NbCu2Al (space group P4/mmm, no. 123) by HSE06 -> C13 121.6 GPa, C33 183.6 GPa, C44 118.8 GPa, VRH Poisson's ratio 0.296
chromium diphosphide (space group P63/mmc, no. 194) by r2SCAN -> C13 91.13 GPa, C33 482.0 GPa, C44 103.9 GPa, VRH Poisson's ratio 0.282, isotropic aggregate V_P 7.593 km/s, transverse acoustic velocity v_T in polycrystalline form 4.184 km/s
ordered AlP0.2As0.4Sb0.4 (space group I-4m2, no. 119) by PBEsol -> C13 49.70 GPa, C33 96.57 GPa, C44 44.65 GPa, VRH Poisson's ratio 0.273, empirical Vickers hardness estimate 5.313 GPa, isotropic aggregate V_P 5.487 km/s
Lu2SbBi (space group R-3m) by PBEsol -> C13 48.96 GPa, C33 95.52 GPa, C44 55.46 GPa, VRH Poisson's ratio 0.258, isotropic aggregate V_P 3.355 km/s, transverse acoustic velocity v_T in polycrystalline form 1.917 km/s
CrCu2ZnN (space group P4/mmm, no. 123) by PBEsol -> C13 101.9 GPa, C33 390.9 GPa, C44 66.31 GPa, highest spin magnetic moment among all atomic sites 1.182 μB, VRH Poisson's ratio 0.302, isotropic aggregate V_P 5.831 km/s
YAlCO (space group R-3m) by PBEsol -> C13 103.2 GPa, C33 274.1 GPa, C44 112.3 GPa, VRH Poisson's ratio 0.227, isotropic aggregate V_P 8.236 km/s, transverse acoustic velocity v_T in polycrystalline form 4.897 km/s
Ti2MoNi (space group P4/mmm, no. 123) by r2SCAN -> C13 105.6 GPa, C33 287.9 GPa, C44 35.38 GPa, VRH Poisson's ratio 0.376, isotropic aggregate V_P 5.708 km/s, transverse acoustic velocity v_T in polycrystalline form 2.547 km/s
La2Mn17 (space group R-3m, no. 166) by PBEsol (remark: doubtful) -> C13 99.87 GPa, C33 245.5 GPa, C44 64.95 GPa, highest spin magnetic moment among all atomic sites 2.093 μB, VRH Poisson's ratio 0.300, isotropic aggregate V_P 5.387 km/s
MgBeZn2O4 (space group I-42m, no. 121) by PBEsol -> C13 134.1 GPa, C33 181.5 GPa, C44 91.48 GPa, VRH Poisson's ratio 0.332, isotropic aggregate V_P 7.106 km/s, transverse acoustic velocity v_T in polycrystalline form 3.560 km/s
CoCuAl (space group I4mm) by PBEsol -> C13 151.6 GPa, C33 205.7 GPa, C44 131.5 GPa, VRH Poisson's ratio 0.300, isotropic aggregate V_P 6.262 km/s, transverse acoustic velocity v_T in polycrystalline form 3.350 km/s
KAuH3 (space group I4/mmm, no. 139) by r2SCAN -> C13 9.38 GPa, C33 44.18 GPa, C44 12.60 GPa, VRH Poisson's ratio 0.217, isotropic aggregate V_P 2.558 km/s, transverse acoustic velocity v_T in polycrystalline form 1.537 km/s
Sn2SiSSe5 (space group P3m1) by r²SCAN+rVV10 -> C13 11.33 GPa, C33 29.00 GPa, C44 9.22 GPa, VRH Poisson's ratio 0.253
IrTeF (space group P3m1) by LDA (remark: doubtful: it relaxed to a cell whose proportions differ from the given one's by over 8%) -> C13 63.16 GPa, C33 67.41 GPa, C44 26.69 GPa, VRH Poisson's ratio 0.344
NbRh2Co (space group P4/mmm, no. 123) by PBEsol -> C13 201.3 GPa, C33 426.5 GPa, C44 184.7 GPa, VRH Poisson's ratio 0.263, isotropic aggregate V_P 6.577 km/s, transverse acoustic velocity v_T in polycrystalline form 3.731 km/s
Ti5Fe4Ir (space group P4/mmm) by r2SCAN (remark: doubtful) -> C13 -1.80 GPa, C33 159.7 GPa, C44 58.62 GPa, highest spin magnetic moment among all atomic sites 1.745 μB, VRH Poisson's ratio 0.062, isotropic aggregate V_P 4.437 km/s
BiGaTeO6 (space group P312, no. 149) by r2SCAN -> C13 99.13 GPa, C33 187.8 GPa, C44 75.60 GPa, VRH Poisson's ratio 0.304, isotropic aggregate V_P 5.813 km/s, transverse acoustic velocity v_T in polycrystalline form 3.084 km/s
MnCoTiSi2 (space group I-4m2, no. 119) by LDA -> C13 165.9 GPa, C33 280.3 GPa, C44 76.75 GPa, highest spin magnetic moment among all atomic sites 1.508 μB, magnetocrystalline anisotropy energy (positive for an easy axis) 0.027 meV atom⁻¹, MCA energy density (+ easy axis, − easy plane) 0.345 MJ/m³
SrCuMnGe2 (space group I-4m2, no. 119) by PBEsol -> C13 53.55 GPa, C33 119.4 GPa, C44 54.70 GPa, highest spin magnetic moment among all atomic sites 3.189 μB, magnetocrystalline anisotropy energy (positive for an easy axis) -0.007 meV atom⁻¹, MCA energy density (+ easy axis, − easy plane) -0.064 MJ/m³
TiCuAl2 (space group P4/mmm, no. 123) by PBEsol -> C13 99.93 GPa, C33 171.7 GPa, C44 111.8 GPa, VRH Poisson's ratio 0.257, isotropic aggregate V_P 6.815 km/s, transverse acoustic velocity v_T in polycrystalline form 3.895 km/s
SrLiSb (space group P63/mmc, no. 194) by PBEsol -> C13 20.53 GPa, C33 48.63 GPa, C44 31.54 GPa, VRH Poisson's ratio 0.178, isotropic aggregate V_P 4.125 km/s, transverse acoustic velocity v_T in polycrystalline form 2.582 km/s
Li2HgSiSe4 (space group I-42m, no. 121) by vdW-DF2 -> C13 24.36 GPa, C33 37.92 GPa, C44 18.28 GPa, VRH Poisson's ratio 0.299, isotropic aggregate V_P 3.376 km/s, transverse acoustic velocity v_T in polycrystalline form 1.809 km/s
BeCdSiO4 (space group I-4, no. 82) by PBEsol -> C13 88.15 GPa, C33 119.0 GPa, C44 63.53 GPa, VRH Poisson's ratio 0.300, isotropic aggregate V_P 6.457 km/s, transverse acoustic velocity v_T in polycrystalline form 3.450 km/s
vanadium digermanide (space group I4/mmm, no. 139) by vdW-DF3-opt1 -> C13 74.18 GPa, C33 273.7 GPa, C44 143.1 GPa, VRH Poisson's ratio 0.192, isotropic aggregate V_P 6.147 km/s, transverse acoustic velocity v_T in polycrystalline form 3.795 km/s
ordered Ga2CS0.5Se0.5 (space group I-4, no. 82), keeping the Al4C2SSe lattice by PBEsol -> C13 115.7 GPa, C33 184.3 GPa, C44 87.64 GPa, VRH Poisson's ratio 0.306, isotropic aggregate V_P 6.406 km/s, transverse acoustic velocity v_T in polycrystalline form 3.385 km/s